Calculated properties

* αII-vanadyl phosphate: r2SCAN+rVV10 energy above hull 21 meV/atom, cohesive energy 5.70 eV/atom, density 3.41 g/cm³